[DFT-r2SCAN] BaB2GeO6 (space group No. 148), uniaxially strained by +1.5% along [0001]: energy relative to the unstrained structure = 0.632 meV atom⁻¹, uniaxial stress (tension positive) = 1.191 GPa
[DFT-r2SCAN] Mg2SeTe (space group No. 156), under +2.25% shear between [0001] and [1-100]: energy relative to the unstrained structure = 0.628 meV atom⁻¹, shear stress component = 0.298 GPa
[PET-OMat-S+D3(BJ) (machine-learned potential)] NaCl-type gallium mononitride, biaxial ε_∥ = -2%, (111) plane: energy relative to the unstrained structure = 13.26 meV atom⁻¹, ⟨σ_∥⟩ (tension positive) = -11.44 GPa
[GFN1-xTB (tight binding)] CuAg3Cl4 (space group No. 121), biaxial ε_∥ = +1.2%, (100) plane: energy relative to the unstrained structure = 0.468 meV atom⁻¹, ⟨σ_∥⟩ (tension positive) = 0.263 GPa